Calculated properties

RS-DDH predicts that bismuth at the cadmium position (Bi_{Cd}) in CdCu2SiS2Se2 (C2) (1-in-4 replacement) has a theoretical energy separation between the highest filled and lowest empty states of 0.000 eV.
HSE06 predicts that AgKRbAs (P21/m) has a mean atomic volume of 32.1 Å³ per atom.
PET-OMat-S (machine-learned potential) gives Ni2TiHf (R-3m) an elastic stiffness constant C44 of 47.19 GPa, a Voigt-Reuss-Hill Poisson ratio ν_VRH of 0.337, an aggregate compressional wave velocity VP of 4.630 km/s, an isotropic aggregate VS of 2.294 km/s and an elastic Debye temperature θD of 310.0 K.
r2SCAN+SOC gives a neutral zirconium vacancy (V_{Zr}) in SnInZr (Cmcm) (36-atom supercell, referenced to the pure elements) (remark: doubtful: it includes the strain energy of another functional's geometry) a formation energy of 2.02 eV.
r2SCAN predicts that a neutral Sb vacancy in Ni9Zn2Sb (P4/mmm) (48-atom cell, from the pure elements) has a formation energy of 2.55 eV.
PET-OMAD-S (machine-learned potential) gives the (110) surface of NbMo8 (I4/mmm) (13.3 Å film) a γ_surf of 3.02 J m⁻².
PBEsol gives hafnium at the zirconium position (Hf_{Zr}) in ZnZrY (Cmcm) (1-in-12 replacement) a density of states N(E) averaged over approximately EF ± 0.4 eV of 0.828 states/eV per atom.
HSE06 predicts that a neutral hydrogen interstitial (H_{i}) in In2LaKCl6 (R3) (30-atom supercell, referenced to the pure elements) has a formation energy of 1.64 eV.